r²SCAN ΔSCF run on zinc-blende GaAs in F-43m, Te on As's site, charge +1, atom: As with 4 Ga at 2.43 to 2.46 Å, 4.1 Å from the defect (remark: such values missed their lab check; one k-point can split like atoms by about 0.3 eV) finished: core-level As 3d binding-energy shift (relative to the perfect crystal) = 0.27 eV, initial-state part of the As 3d shift (relative to the perfect crystal) = 0.27 eV, final-state (screening) part of the As 3d shift (relative to the perfect crystal) = 0.00 eV
HSE06 on r²SCAN+rVV10 geometries run on polar o-HfO2 with 12.5% of the cations replaced by Sc and 3.12% of the O sites left vacant as compensation, film orientation (001), biaxial strain +2%, one Hf28Sc4O62 SQS, switching path: uniform, via Pbcm, oxygen through the cation planes (remark: includes an atom's hop to another site) finished: calculated band gap (at the transition state) = 5.0 eV
rev-vdW-DF2 run on bare RuAl(110), ordered monolayer of the amine C12H27N (R-NH2 → RNH2*, R = dodecyl) (remark: not checked against measurements; r2SCAN+rVV10's magnetism here may be an artefact; a small difference, which magnifies errors) finished: reaction energy per added molecule (on going from 3.19 to 3.99 per nm², negative if favourable) = -1.7 eV, reaction energy per added molecule (on going from 3.99 to 5.32 per nm², negative if favourable) = -1.4 eV
HSE06+D3(BJ) run on O vacancy near the interface of amorphous Al2O3 on monolayer WSe2, Al2O3 (amorphous), 4.1 Å in from interface 1, site with aluminum coordination 4, μe at the valence band top of WSe2 (monolayer), energy referred to O2 molecules (remark: one site in one model; includes a wider rearrangement of the stack; not converged with the cell's size; an unsure charge correction; a lower structure may be missing; not checked against measurements) finished: formation energy (charge +2) = 2.47 eV